reaction SiCl4* → SiCl3* + Cl* on Ni/Si-terminated NiSi(111) precovered with 1.9 (EtCp) per nm², surface cell area 1.54 nm²
functional: rev-vdW-DF2
Si-Cl distance in the transition state (breaking bond): 2.11 Å
magnitude of the transition state's imaginary frequency (rigid slab): 110 cm-1
net Bader charge on the adsorbate in the transition state: -0.34 e
zero-point correction to the forward barrier: -0.03 eV